Simulation summary

When monoclinic MoRb₂O₂S₂ (C2/c, No. 15) (at 300 K) is calculated with r2SCAN+rVV10, the percent of heat-carrying phonon scattering due to four-phonon processes is 13 and the tunnelling contribution as a percentage of thermal conductivity is 13.
We ran r2SCAN + spin-orbit coupling on α-La₂S₃ (remark: The undoped crystal's own electrons and holes change the coefficient by 10 μV/K or more up to 10¹⁸ per cm³ at 900 K, and the second set's often at heavier doping and lower temperature too. Those values hang on the gap, and on giving electrons and holes the same relaxation time. r2SCAN usually makes a gap too narrow. HSE06 gives these bands a gap of 1.68 eV) and found that its thermopower S (undoped, a direction, 600 K) is -514 uV/K, its Seebeck coefficient S_b of the undoped material at 600 K is -701 uV/K and its Seebeck tensor component S_cc at 600 K without doping is -538 uV/K.
We ran r2SCAN meta-GGA on hexagonal AlCaAsO (P6₃mc, No. 186) and found that its refractive index for light polarized perpendicular to the c axis is 2.530 and its refractive index for light polarized along the c axis is 2.150.
We ran r2SCAN shifted to the HSE06 gap on K2SrF6 (P-1) and found that its Abbe no. is 5.8.
When tetragonal Zn₂MnSc₃ (P4/mmm, No. 123) is calculated with r2SCAN + spin-orbit coupling, the MAE/V is -0.11 MJ/m³ and the magnetocrystalline anisotropy energy is -0.080 meV per magnetic atom.
When tetragonal Co₄MgP₂ (P4₂/mnm, No. 136) is calculated with r2SCAN meta-GGA, the critical temperature for antiferromagnetic order is 152 K, the T_ord (mean field) is 258 K and the paramagnetic Curie temperature θ_p is 11 K.
When the Mössbauer signal from 193Ir nuclei in monoclinic GaIrY₂ (P2₁/m, No. 11) is calculated with r2SCAN meta-GGA, the Mössbauer quadrupole splitting of iridium is 4.37 mm/s, the V_zz at the Ir nucleus is 28.3 ×10²¹ V/m² and the EFG asymmetry parameter η at the Ir site is 0.11.
We ran r2SCAN meta-GGA on the Mössbauer signal from 193Ir nuclei in orthorhombic In₄IrRhBa₂ (Amm2, No. 38) and found that its Mössbauer quadrupole splitting of iridium is 3.40 mm/s, its V_zz at the Ir nucleus is 22.0 ×10²¹ V/m² and its EFG asymmetry parameter η at the Ir site is 0.15.
We ran r2SCAN meta-GGA on Ni2IrZn4 (I4/mmm) and found that its V_zz at the Ir nucleus is 11.0 ×10²¹ V/m² and its EFG asymmetry parameter η at the Ir site is 0.00.
We ran r2SCAN meta-GGA on orthorhombic IrRhNiZr (Pmmm, No. 47) and found that its Ir quadrupolar coupling constant C_Q (absolute value) is 225 MHz and its frequency of the uppermost Ir NQR line is 122 MHz.
We ran r2SCAN meta-GGA on tetragonal SnVY (P4/nmm, No. 129) (remark: elastically unstable) and found that its elastic constant C11 is 53.7 GPa and its elastic constant C12 is 103 GPa.
When electrons in Sr2Al6O11 (Pnnm) is calculated with HSE06 + spin-orbit coupling, the Seebeck coefficient at 600 K and a carrier concentration of 1e+18 cm⁻³ is -476 uV/K, the Seebeck coefficient at 600 K and a carrier concentration of 1e+19 cm⁻³ is -281 uV/K and the Seebeck coefficient at 600 K and a carrier concentration of 1e+20 cm⁻³ is -110 uV/K.
When Bi2OSe2 (P4/nmm) is calculated with r2SCAN shifted to the HSE06 gap + spin-orbit coupling, the direct absorption edge (α = 10 μm⁻¹) is 1.02 eV.
We ran r2SCAN meta-GGA on orthorhombic Sn₃Ir₂NiScLa₂ (Amm2, No. 38) and found that its V_zz at the Ir nucleus is 32.5 ×10²¹ V/m², its EFG asymmetry parameter η at the Ir site is 0.93, its Ir quadrupolar coupling constant C_Q (absolute value) is 642 MHz and its frequency of the uppermost Ir NQR line is 364 MHz.
We ran r2SCAN meta-GGA on 57R-SiC and found that its refractive index for light polarized perpendicular to the c axis is 2.562 and its refractive index for light polarized along the c axis is 2.599. Experiment gives SiC (moissanite, hexagonal, Z = 6, P63mc) a refractive index of 2.697 (at 589 nm, along c). Experiment gives SiC (phase not stated) a refractive index of 2.6488 (at 589 nm, in the basal plane, uniaxial polytype, not named).
When W on Ta's site in LuTaO4 (I41/a) (in the growth that favours it most) is calculated with r2SCAN with HSE06 band edges, the defect formation energy at mid-gap is -0.49 eV.